Na2AgCuCl4 (Pmn2_1, No. 31) by r²SCAN+rVV10 => energy of formation -1.33 eV/atom
Ta4BTe4 (Pbam, No. 55) by r²SCAN+rVV10 => energy of formation -0.51 eV/atom